We ran r2SCAN-D4/SMD//B3LYP-D4 on the aqueous cleavage of the Si-N bond of Si(NH2)2F-NHSiH3 (a cluster model of silicon nitride) by H3PO4 (1 further explicit water, etchant at 1 mol/L, associative path) (remark: this method missed its lab check; in ωB97M-V/SMD it lies below a neighboring minimum, so is no barrier from that side) and found that its G_rel of the 4th TS (H transfer, 25 °C, zero at separated reactants) is -84.2 kJ mol⁻¹ and its ΔG(TS5) vs. separated reactants (H transfer, 25 °C) is -92.5 kJ mol⁻¹.
We ran ωB97M-V/C-PCM//B3LYP-D4 on OH⁻-mediated Si–N bond breaking in the Si(NH₂)(OH)₂-N(SiH₃)₂ cluster model of silicon nitride in water (3 additional explicit water molecules, 1 M etchant, associative mechanism) (remark: this method missed its lab check) and found that its TS4 Gibbs energy ΔG referenced to the separate reactants at 25 °C (Si–N bond rupture) is 46.4 kJ mol⁻¹ and its ΔG of the product complex vs. separated reactants (25 °C) is -22.1 kJ mol⁻¹.
When HF₂⁻-induced Si–Si cleavage of SiH₂(OH)-SiF₃ in water (cluster model for Si) (3 additional explicit water molecules, 1 M etchant, associative mechanism) is calculated with r2SCAN-D4/SMD//B3LYP-D4 (remark: this method missed its lab check; in ωB97M-V/SMD it lies below a neighboring minimum, so is no barrier from that side), the G_rel of the 4th TS (H transfer, 25 °C, zero at separated reactants) is -16.1 kJ mol⁻¹.
When the H₃PO₄-assisted Si-N hydrolysis step in aqueous etching of SiCN (modeled by the Si(NH₂)₃-N(CH₃)SiH₃ cluster) (3 additional explicit water molecules, 1 M etchant, associative mechanism) is calculated with ωB97M-V/SMD//B3LYP-D4 (remark: this method missed its lab check), the ΔG‡ of TS4 measured from the separated reactants (Si–O bond-forming step, 25 °C) is -12.1 kJ mol⁻¹, the Gibbs free energy of the fourth intermediate (adduct) relative to the separated reactants at 25 °C is -42.1 kJ mol⁻¹, the ΔG(INT5, adduct) at 25 °C relative to separated reactants is -100.8 kJ mol⁻¹, the ΔG(TS6, Si–O cleavage) vs. separated reactants at 25 °C is -23.5 kJ mol⁻¹, the relative Gibbs energy of adduct IM6 at 25 °C (separated reactants = 0) is -38.6 kJ mol⁻¹ and the Gibbs free energy change ΔG from the free reactants to the 7th intermediate (adduct) at 25 °C is -59.5 kJ mol⁻¹.